Crystal & Method & Remark & Result \\
\hline
orthorhombic YSi (001) on top of hexagonal Ti (0001), fit 4 & r2SCAN+rVV10 & - & work of separation 2.85 J/m²; shortest distance across 2.57 Å; contact potential -1.45 eV \\
marcasite-type NiSb$_{2}$ (010) on top of rhombohedral Th$_{3}$N$_{4}$ (01$\bar{1}$5) & r2SCAN+rVV10 & this method failed a lab check: work of separation & work of separation 1.07 J/m² \\
hcp Os (0001) on top of cubic CsHgF$_{3}$ (100) & r2SCAN+rVV10 & this method failed a lab check: work of separation & work of separation 2.44 J/m² \\
tetragonal Na$_{2}$HgO$_{2}$ (110) on top of cubic InP (110) & r2SCAN+rVV10 & - & work of separation 0.563 J/m²; shortest distance across 2.20 Å; interface dipole -2.32 eV \\
orthorhombic SrGd$_{2}$O$_{4}$ (001) on top of rhombohedral AgInO$_{2}$ (01$\bar{1}$2) & r2SCAN+rVV10 & - & work of separation 1.21 J/m²; shortest distance across 2.09 Å; interface dipole -0.323 eV \\
tetragonal AlInAs$_{2}$ (100) [zincblende (110)] on top of cubic Rb$_{2}$O (111) & r2SCAN+rVV10 & - & work of separation 0.339 J/m²; shortest distance across 3.51 Å; interface dipole 2.60 eV \\
cubic GaAs (110) on top of rhombohedral SrCN$_{2}$ (01$\bar{1}$2) & r2SCAN+rVV10 & - & work of separation 0.911 J/m²; shortest distance across 2.18 Å; interface dipole 2.75 eV \\
zinc-blende ZnTe (110) on top of monoclinic SrNb$_{2}$O$_{6}$ (010) & r2SCAN+rVV10 & - & work of separation 0.448 J/m²; shortest distance across 2.05 Å; interface dipole 0.842 eV \\
hexagonal Ti (10$\bar{1}$0) on top of hexagonal Mg (10$\bar{1}$1) & r2SCAN+rVV10 & - & work of separation 2.56 J/m²; shortest distance across 2.84 Å; contact potential 0.210 eV \\
NaCl-type ErAs (100) on top of tetragonal V$_{8}$N (100) & r2SCAN+rVV10 & - & work of separation 2.88 J/m²; shortest distance across 2.50 Å; contact potential -0.757 eV \\
cubic YH$_{2}$ (111) on top of cubic La (111) & r2SCAN+rVV10 & - & work of separation 1.65 J/m²; shortest distance across 2.46 Å; contact potential -0.541 eV \\
Fm-3m Au(100) on Pnnm FeAs2(101), fit 2 & r2SCAN+rVV10 & this method failed a lab check: work of separation & work of separation 2.22 J/m² \\
face-centered cubic Ag (111) on top of hexagonal WS$_{2}$ (0001), fit 2 & r2SCAN+rVV10 & this method failed a lab check: work of separation & work of separation 0.653 J/m² \\
chalcopyrite AgGaTe$_{2}$ (110) on top of monoclinic AlNbO$_{4}$ (20$\bar{1}$), fit 3 & r2SCAN+rVV10 & - & work of separation 0.304 J/m²; shortest distance across 1.95 Å; interface dipole 0.127 eV \\
cubic TiN (100) on top of orthorhombic Rb$_{2}$P$_{3}$ (111) & r2SCAN+rVV10 & this method failed a lab check: work of separation & work of separation 0.527 J/m² \\
orthorhombic V$_{6}$Si$_{5}$ (110) on top of orthorhombic Te$_{2}$SO$_{7}$ (010) & r2SCAN+rVV10 & this method failed a lab check: work of separation & work of separation 0.357 J/m² \\
cubic TiN (100) on top of fcc Rh (100) & r2SCAN+rVV10 & - & work of separation 3.03 J/m²; shortest distance across 2.19 Å; contact potential -2.37 eV \\
Cmcm Gd3NbO7(100) on F-43m GaSb(110) & r2SCAN+rVV10 & - & work of separation 0.984 J/m²; shortest distance across 1.85 Å; interface dipole -2.02 eV \\
body-centered tetragonal In (101) on top of orthorhombic Ag$_{3}$Sn (100), fit 3 & r2SCAN+rVV10 & - & work of separation 1.33 J/m²; shortest distance across 2.90 Å; contact potential -0.577 eV \\
tetragonal CuInSe$_{2}$ (110) on top of cubic BP (110) & r2SCAN+rVV10 & - & work of separation 1.02 J/m²; shortest distance across 2.07 Å; interface dipole -0.676 eV \\
trigonal HfTe$_{2}$ (0001) on top of fcc Cu (100), fit 3 & r2SCAN+rVV10 & - & work of separation 1.03 J/m²; shortest distance across 2.54 Å; contact potential 0.230 eV \\
tetragonal Nb$_{21}$S$_{8}$ (110) on top of cubic TiN (100) & r2SCAN+rVV10 & - & work of separation 2.53 J/m²; shortest distance across 2.06 Å; contact potential 0.690 eV \\
zircon-type TaBO$_{4}$ (100) on top of rhombohedral Ca$_{2}$Pt$_{3}$O$_{8}$ (0001) & r2SCAN+rVV10 & - & work of separation 0.735 J/m²; shortest distance across 2.40 Å; interface dipole -0.308 eV \\
Pm-3n W(110) on P63/mcm Y5Si3(10-10) & r2SCAN+rVV10 & - & work of separation 3.92 J/m²; shortest distance across 2.52 Å; contact potential 1.06 eV \\
orthorhombic LaScO$_{3}$ (001) on top of orthorhombic CsS (011) & r2SCAN+rVV10 & - & work of separation 0.494 J/m²; shortest distance across 2.82 Å; interface dipole 1.65 eV \\
I41/amd Mo2N(001) on R-3m GaGeTe(0001) & r2SCAN+rVV10 & this method failed a lab check: work of separation & work of separation 0.880 J/m² \\
I4/mmm In(101) on Pm-3m ScPd3(111) & r2SCAN+rVV10 & - & work of separation 2.48 J/m²; shortest distance across 2.73 Å; contact potential -0.534 eV \\
orthorhombic KAuO$_{2}$ (011) on top of TiO$_{2}$ (110) [P4$_{2}$/mnm], fit 3 & r2SCAN+rVV10 & - & work of separation 0.620 J/m²; shortest distance across 1.93 Å; interface dipole -1.11 eV \\
Fm-3m TiN(100) on P4/mmm MnGa(001) & r2SCAN+rVV10 & - & work of separation 2.08 J/m²; shortest distance across 1.97 Å \\
cubic V3Si(100) deposited on rhombohedral BaSnF6(01-12) & r2SCAN+rVV10 & this method failed a lab check: work of separation & work of separation 2.22 J/m² \\
rock-salt PaAs (100) on top of tetragonal PaAs$_{2}$ (001) & r2SCAN+rVV10 & - & work of separation 2.08 J/m²; shortest distance across 2.81 Å; contact potential -1.23 eV \\
AlB2-type YSi$_{2}$ (11$\bar{2}$0) on top of fcc Au (100), fit 2 & r2SCAN+rVV10 & - & work of separation 2.19 J/m²; shortest distance across 2.39 Å; contact potential -1.36 eV \\